Calculated properties

a free-standing (110) film of 4 cation layers cut from tetragonal (P42/nmc) ZrO2, indexed on a 3.6 × 3.6 × 5.2 Å cell, with 2 H2O taken up on each face per 26 Å² cell / HSE06 on r²SCAN+rVV10 geometries (remark: the same calculation in r2SCAN+rVV10 missed its lab check; the bare film was held to its symmetry) / average adsorption energy E_ads per H2O molecule, referenced to the clean slab (negative if favourable): -1.753 eV